Simulation summary

| Formula | Space group | System | Method | Energy of substitution [eV] |
|---|---|---|---|---|
| fluorite-type PtSn2 | Fm-3m | point defect Cr_Pt, on 1 of 8 sublattice sites | hybrid DFT (HSE06) | 1.94 |